Computed values

Formula, Symmetry, Method, Average volume per atom [A^3/atom]
Cs₃KAg₂SbAs, #6, MACE-MPA-0 (machine-learned potential), 39.0
SrMgZnF₆ (strontium magnesium zinc fluoride), #149, SevenNet-0 (machine-learned potential), 14.5
Sc-Sn compound Sc₂Sn, #129, r2SCAN meta-GGA, 23.9
Au₃Al₃SeS₅, #8, MACE-MPA-0 (machine-learned potential), 20.4